When a C atom (in C4H12HfN2; bonded to 3 H and N; C-N 1.46 Å; one of 3 alike) of the adsorbed product of the step Hf(NMe2)3* → Hf(NMe2)2* + NMe2* (earlier: Hf(NMe2)4 dissociates at its bond to NMe2) on bare TiN(100) (coverage 0.86 per nm²) is calculated with PBEsol ΔSCF on r2SCAN+rVV10 geometries (remark: its lab check passed, but had no case like this; the program warned about the relaxation's electronic state; the product may have lower forms), the C 1s BE (vs. E_F, one-point calibration to experiment) is 286.24 eV.
When a freestanding 0.76 nm (111) film of cobalt silicide CoSi (P213) (asymmetric 12-layer slab, Co-terminated top cut 0.71 Å above the underlying Si layer, ordered F adlayer of 3 atoms nm⁻² on top) is calculated with RPBE on rescaled r2SCAN geometries (remark: not checked against measurements), the [E(slab + n F) − E(slab) − (n/2) E(F2)]/n without ZPE is -3.40 eV.
We ran r2SCAN meta-GGA on Cd dissolved in tantalum nitride TaN (P-6m2) (rich limits from the elemental reference phases or the onset of spontaneous vacancy formation, neglecting secondary compound phases) (remark: not checked against measurements; a structure wasn't relaxed in its final electronic state; a lower, disordered structure isn't counted; this route is in doubt) and found that its activation energy for interstitial diffusion at equilibrium under Ta-rich conditions, referenced to the most stable site is 12.36 eV and its activation energy for interstitial diffusion at equilibrium under N-rich conditions, referenced to the most stable site is 15.01 eV.
When interstitial fluorine diffusion in Zr (P63/mmc) is calculated with RPBE on rescaled r2SCAN geometries (remark: not checked against measurements), the migration energy for three-dimensional diffusion excluding zero-point energy is 1.06 eV and the migration energy E_m for three-dimensional diffusion including r2SCAN ZPE is 1.06 eV.
We ran DD-RSH-CAM on Mn on In's site in InAl7N8 (Cm) (an ordered alloy) (remark: this charge state isn't settled) and found that its d_min(Mn–N), q = 0 is 1.91 Å, its Δr(Mn) from the lattice site, q = 0 is 0.03 Å, its d_min(Mn–N), q = -1 is 2.06 Å and its Δr(Mn) from the lattice site, q = -1 is 0.00 Å.
When the (Si_Hf–Si_Hf) defect complex in zircon-type HfSiO4 (charge +2, C1 symmetry, local vibrational mode: the 2nd highest of 4 found about its light atoms, in a phonon gap) is calculated with r2SCAN meta-GGA (remark: its lab check passed, but had no case like this; further local modes may be missing), the vibrational isotope shift Δν in the harmonic approximation with both Si atoms of the complex changed from ²⁸Si to ³⁰Si is -5.3 cm^-1.
We ran r2SCAN+rVV10 on the etch step (*Ge)GeH2Cl + H(g) → *Ge• + GeH3Cl(g) (H• breaking the last Ge-Ge back bond) on Ge(111), with one H on each top Ge atom (1.25 nm² cell) and found that its ZPVE correction to the activation barrier from the adsorbed state is 0.02 eV, its ΔZPE of the transition state relative to the separated reactants is 0.04 eV, its ΔZPE_ads (before reaction) is 0.02 eV and its change in zero-point energy from the separated reactants to the separated products is 0.19 eV.
When the first transition state in the aqueous oxidation of the Si-Si bond of SiF-Si at a corner of a ten-atom cage cut from silicon and capped with H, as on a (111) face (a cluster model of silicon) by ClO⁻ (3 further explicit waters, etchant at 1 mol/L, multistep oxidation; at this point: Si-O forms) is calculated with ωB97M-V/SMD//B3LYP-D4 (remark: the vibrations don't confirm a saddle), the Wiberg bond index (WBI) for the Si-Si bond to the departing group is 0.96, the q_IAO(central Si) is 0.59 e and the intrinsic atomic orbital (IAO) charge of the departing silicon is 0.21 e.
We ran HSE06 on r2SCAN geometries on an O atom (bonded to 4 In; 3.43 Å from the defect) at an O vacancy (charge 0; the missing O was bonded to 1 In, 1 Ga and 1 Zn; nearest metals In at 1.8 Å, Ga at 2.5 Å, Zn at 2.6 Å, Zn at 2.7 Å and In at 3.3 Å) in amorphous 3:2:1 indium-gallium-zinc oxide (remark: such values missed their lab check; a learned potential made the glass; it may ionize in a larger cell) and found that its ¹⁷O quadrupole coupling C_Q (eQV_zz/h) is -1.88 MHz.
When Cd on Si's site in β-Si3N4 (P63/m) (charge -1, spin 1/2, about Cs symmetry, nucleus: Cd with 4 N at 2.04 to 2.14 Å, part of the defect, 2.14 Å from the atom with the most spin) is calculated with HSE06 hybrid DFT (remark: the isotropic part lacks core polarization), the ¹¹¹Cd isotropic hyperfine coupling constant is 65.9 MHz and the axial part (A∥ − a_iso)/2 of the cadmium-111 hyperfine interaction is 4.49 MHz.
We ran r2SCAN on HSE06 geometries on Ti on Si's site next to interstitial N in 4H-SiC (P63mc) (4H polytype, charge 0, spin 1/2, on the quasi-cubic site of Si, about Cs symmetry, nucleus: N with 1 C at 1.34 Å, 1 Si at 1.67 Å and 1 Ti at 1.92 Å, part of the defect and with the most spin) (remark: in a test radical the isotropic part was over 25% off the all-electron value) and found that its a_iso(¹⁴N) is 32.7 MHz and its dipolar hyperfine coupling T of ¹⁴N (A∥ = A_iso + 2T) is 26.3 MHz.
When the (Ca_Ga–Ga_i) defect complex in wurtzite GaN (P63mc) (defect charge of 0) is calculated with r2SCAN meta-GGA, the Bader charge of one N atom 3.2 Å from the defect center is -1.61 e, the mean Bader charge on 2 N atoms at 3.5 Å from the defect centre is -1.67 e, the Bader charge of one N atom 3.7 Å from the defect center is -1.67 e, the Ga QTAIM charge (single atom, 3.8 Å from the defect centre, lower-valued of 2 site types there) is 1.28 e, the net Bader charge of one gallium atom located 3.8 Å from the center of the defect, for the higher-valued of 2 kinds of site there is 1.59 e and the Bader charge of one Ga atom 3.9 Å from the defect center is 1.56 e.
We ran ωB97X-D3(BJ) on the transition state of the gas-phase ligand metathesis of BH(CH3)2 with SiH4 yielding BH2CH3 and SiH3CH3 (along the singlet reaction coordinate) and found that its imaginary frequency ν‡ (absolute value) is 175 cm^-1, its B–Si bond length (additional bond between the reactants) is 2.23 Å, its B-Si Mayer bond order (extra bond between the reactants) is 0.36 and its Hirshfeld charge of the first reactant fragment is -0.06 e.
When HfO2 in the monoclinic P21/c phase, anion-doped with Se on 3.12% of anion sites (no external stress, supercell composition Hf32O62Se2) is calculated with HSE06 on r2SCAN+rVV10 geometries (remark: not checked against measurements), the energy of the highest filled state with respect to the polar Pca2_1 phase's, with the anions as the alignment reference is -0.66 eV and the conduction-band offset relative to the polar Pca21 phase (anion-aligned) is -0.11 eV.
We ran optB86b-vdW on r2SCAN geometries on vanadium in an interstitial position in niobium nitride Nb4N3 (I4/mmm) (remark: not checked against measurements) and found that its solution energy of V relative to bulk V is 4.93 eV.
We ran LAK on r2SCAN geometries on an In atom (neighbours O at 2.12, 2.14, 2.15, 2.26 and 2.29 Å; H at 1.87 Å; nearest metal Zn at 2.86 Å; 1.87 Å from the defect) at an O vacancy holding one H (charge -1; as H on metal; the missing O was bonded to 3 In and 1 Zn; nearest metals In at 1.8 Å, In at 2.1 Å, Zn at 2.2 Å, In at 2.3 Å and Ga at 3.2 Å) in amorphous 2:1:1 indium-gallium-zinc oxide (remark: such values missed their lab check, which had only other elements; a learned potential made the glass; it may ionize in a larger cell; metals trap two of the electrons, and in HSE06 such forms are almost never as stable as charge +1) and found that its ¹¹⁵In quadrupolar coupling constant C_Q is 210 MHz and its quadrupolar asymmetry parameter η_Q is 0.23.
We ran HSE06 on r2SCAN geometries on an O atom (bonded to 2 In and 2 Zn; to 1 In and 2 Zn without the defect; 3.51 Å from the defect) at interstitial H (charge -1; as a hydroxyl; nearest metals Zn at 2.5 Å, Zn at 2.7 Å, In at 2.7 Å, In at 3.0 Å and In at 3.0 Å) in indium zinc oxide (amorphous, 2 In per 1 Zn) (remark: such values missed their lab check; a learned potential made the glass; the structure isn't a minimum in HSE06; it may ionize in a larger cell; metals trap two of the electrons, and in HSE06 such forms are almost never as stable as charge +1; includes a lasting rearrangement of the glass) and found that its ¹⁷O quadrupole coupling C_Q (eQV_zz/h) is 4.16 MHz.
When an O atom (bonded to 3 In and 1 Ga; 3.13 Å from the defect) at interstitial H (charge +1; as a hydroxyl; nearest metals Zn at 2.4 Å, In at 2.6 Å, In at 2.7 Å, In at 2.8 Å and In at 3.4 Å) in amorphous In-Ga-Zn oxide (In:Ga:Zn = 3:1:1) is calculated with LAK on r2SCAN geometries (remark: such values missed their lab check; a learned potential made the glass), the ¹⁷O quadrupole coupling C_Q (eQV_zz/h) is 3.12 MHz.
We ran HSE06 ΔSCF on r2SCAN+rVV10 geometries on a Hf atom (in C8H24HfN4; bonded to 4 N, and to Cl of the surface) of reacted Hf(NMe2)4 (turned into C8H24ClHfN4 (with Cl from the slab, on Si)) on Cl-terminated Si0.5Ge0.5(100)-(2×1) (one Cl per dimer atom) (coverage 0.82 × 10¹⁴ cm⁻²) (remark: not checked against measurements; one random arrangement of the alloy; other products may be lower; less sure for a transition metal in a compound) and found that its XPS chemical shift of Hf 4f7/2 with respect to Hf bonded to 4 N in TDMAHf vapor is 0.50 eV.
We ran optB86b-vdW on a bilayer of HfSSe (S-Hf-Se from the bottom) on HfS2 midway between AbC AbC and AbC BcA stacking (sites lettered from the bottom, anions in capitals, strained to a common lattice) (remark: not checked against measurements) and found that its potential step (top vacuum minus bottom vacuum) is 4.8 mV.
We ran harmonic transition-state theory on r2SCAN+rVV10//rev-vdW-DF2 on the reaction SiH2Cl2* → SiHCl2* + H* on Ni-terminated δ-Ni2Si(100) (axes b < a < c) precovered with 5.7 Cl per nm² (cell cross-section 1.05 nm^2) (remark: the same calculation in rev-vdW-DF2 missed its lab check on clean surfaces' barriers; the layer rearranges into a higher form than its reference, and a lower one may exist) and found that its log10(k_1/s⁻¹), forward step, T = 200 °C is 9.4, its log10(k_1/s⁻¹), forward step, T = 300 °C is 10.1, its log10(k_1/s⁻¹), forward step, T = 400 °C is 10.6 and its log10 of the reverse rate coefficient in s⁻¹ per surface site at 300 °C, for unit coverages of the reacting species is 7.6.
When an O atom (bonded to 2 Ga and 1 Zn at 1.82 to 2.02 Å) in gallium zinc oxide (amorphous, 5 Ga per 1 Zn) (pristine structure from quench run 5) is calculated with r2SCAN with semicore states (remark: such values missed their lab check; a learned potential made the glass), the ¹⁷O quadrupole coupling C_Q (eQV_zz/h) is 3.61 MHz.
We ran RPBE on interstitial B at the Σ5 (310)[001] symmetric tilt grain boundary in CsCl-type NiAl (one B atom per 0.52 nm² of boundary, pulled along its normal at 0 K with the lateral lattice held, 112-site bicrystal 5.7 Å across at its narrowest with boundaries 13 Å apart) (remark: not checked against measurements; usually a few % past an instability) and found that its peak normal stress σ_max in an ab initio tensile test is 19.3 GPa.
We ran HSE06 on r2SCAN geometries on a Zn atom (with a share of the trapped electrons; neighbours O at 1.95, 2.00 and 2.13 Å; nearest metal Zn at 2.49 Å; 1.78 Å from the defect) at an O vacancy (charge 0; the missing O was bonded to 1 In, 1 Ga and 2 Zn; nearest metals Zn at 1.8 Å, In at 1.9 Å, Zn at 1.9 Å, Ga at 2.5 Å and Zn at 3.4 Å) in amorphous 1:1:2 indium-gallium-zinc oxide (remark: such values missed their lab check; a learned potential made the glass) and found that its ⁶⁷Zn NMR quadrupolar coupling parameter C_Q is 19.6 MHz and its quadrupolar asymmetry parameter η_Q is 0.23.
We ran r2SCAN meta-GGA on a Zn atom (bonded to 5 O; 3.81 Å from the defect) at interstitial H (charge -1; as H on metal; nearest metals Zn at 1.6 Å, Zn at 1.8 Å, In at 2.6 Å, Ga at 3.1 Å and Ga at 3.4 Å) in amorphous In-Ga-Zn oxide (In:Ga:Zn = 2:3:1) (remark: such values missed their lab check; a learned potential made the glass; usually not the lowest form at this charge; includes a lasting rearrangement of the glass) and found that its ⁶⁷Zn NMR quadrupolar coupling parameter C_Q is -15.9 MHz and its quadrupolar asymmetry parameter η_Q is 0.87.
When Ga vacancy near the interface of coherently strained Al0.5Ga0.5N on GaN(0001) (1.0 Å from interface 2 into the Al0.5Ga0.5N facing the N-polar (000-1) face of GaN, bonded to 4 N) is calculated with HSE06 hybrid DFT (remark: one site in one model; the defect moves or rebonds away from this site; a broken-symmetry spin state; this method missed its lab check), the U_eff (q = +2) is -0.64 eV and the U_eff (q = +1) is 0.31 eV.
We ran PBEsol ΔSCF on r2SCAN+rVV10 geometries on an O atom (bonded to C and Ru) of intact adsorbed Ru(acac)3 on uncovered (110) face of molybdenum (coverage 0.65 × 10¹⁴ cm⁻²) (remark: its lab check passed, but had no case like this; partly dissociated, with a bond stretched by over 18%; at best metastable, as a reacted form is lower; a charge-transfer final state, so the main line may lie higher) and found that its O 1s BE (vs. E_F, one-point calibration to experiment) is 531.55 eV.
We ran DD-r2SCAN on Au on Si's site next to interstitial Na in diamond cubic Si (Fd-3m) (net spin 1 μB at charge +1 and 0 μB at charge 0) (remark: the spin is unsure; such barriers missed their lab check, and real ones can be far lower) and found that its Marcus barrier for conduction-band electron capture by the +1 charge state is 1.17 eV and its Marcus activation energy for hole capture by the defect in charge state 0 is 0.07 eV.
We ran r2SCAN on r2SCAN+rVV10 geometries on an O atom (in MoO2; bonded to Mo) of the adsorbed product of the step O-H* + O-MoO2Cl* → (O)2MoO2* + HCl (earlier: MoO2Cl2 binds at O-H and loses Cl as HCl) on hydroxylated monoclinic HfO2(001), with 7.6 bridging OH per nm² (coverage 0.95 per nm²) (remark: the product may have lower forms) and found that its initial-state Bader charge of O (no core hole) is -0.80 e, its Bader charge of O with the core hole (hole charge included) is -0.50 e and its Bader electrons gained by the adsorbate upon core-hole creation (overestimates the charge transfer) is 0.51.
We ran B3LYP-D4/C-PCM on Si-N bond breaking by H2O, with assistance from H3PO4, in the water-solvated SiF3-N(CH3)SiH3 cluster model of SiCN (3 extra explicit H2O, [etchant] = 1 M, associative pathway) (remark: this method missed its lab check; ωB97M-V's Si-N barriers are far below those from measured etch rates) and found that its free-energy increase ΔG at 25 °C between the two states identified by ωB97M-V as setting the barrier is 47.7 kJ/mol.
We ran r2SCAN meta-GGA on an In atom (bonded to 4 O; 3.63 Å from the defect) at an O vacancy holding one H (charge +1; as H on metal; the missing O was bonded to 3 In; nearest metals In at 2.0 Å, In at 2.0 Å, In at 2.2 Å, Zn at 3.3 Å and In at 3.6 Å) in amorphous In-Zn oxide (In:Zn = 5:1) (remark: not checked against measurements; a learned potential made the glass; without the cell's charged background, about 0.2 eV higher per unit of positive charge; with the core hole its sign may differ) and found that its ΔE_B(In 1s, initial state) with respect to the pristine-film In average is 0.44 eV and its In 1s BE shift (initial state only, same atom, defective minus pristine) is 0.14 eV.
When interstitial carbon diffusion in vanadium silicide VSi2 (P6222) is calculated with PBEsol on rescaled r2SCAN geometries (remark: not checked against measurements; reaching this path from the most stable site may cost more; by separate channels that join only at a higher energy), the migration energy E_m within the (001) plane excluding ZPE is 1.07 eV and the ZPE-corrected (001) in-plane migration barrier (ZPE from r2SCAN) is 1.06 eV.